According to r2SCAN, Cs3GaO3 (P21/c) has a calculated band gap of 3.3 eV.

At the r2SCAN level, Cu7Sn4ReSe4S8 (P1, #1) shows a calculated band gap of 0.0 eV.

At the OFR2 level, Ti4N3 (R-3m) shows a calculated band gap of 0.0 eV.

At the r2SCAN level, MnPd4 (I4/m, #87) shows a calculated band gap of 0.0 eV.

According to DD-r²SCANH with spin-orbit coupling, Al2Ge2O7 (C2/c) has a calculated band gap of 7.7 eV.

According to HSE06, wolframite-type scandium tantalate has a calculated band gap of 5.8 eV.

According to r2SCAN, BaZnOTe (Cmcm) has a calculated band gap of 2.0 eV.

At the G0W0 with spin-orbit coupling level, BeZnSi2P4 (I-4, #82) shows a calculated band gap of 2.1 eV.

According to HSE06, InAsTe3 (P2_1/c, #14) has a calculated band gap of 1.2 eV.

According to HSE06, NaZnF3 (Pnma) has a calculated band gap of 6.5 eV.

According to r2SCAN, Ba3NiO4 (R-3c) has a calculated band gap of 1.1 eV.

According to HSE06, In2GeSe (I-42d) has a calculated band gap of 0.5 eV.

At the r²SCAN+rVV10 level, ThCCl (C2/m, #12) shows a calculated band gap of 0.0 eV.

At the DD-r²SCANH with spin-orbit coupling level, stannite-type CuZn2InSe4 shows a calculated band gap of 1.4 eV.

According to HSE06, I3Br (P-1, #2) has a calculated band gap of 2.1 eV.

According to HSE06, BiMgSe2I (C2/m) has a calculated band gap of 2.3 eV.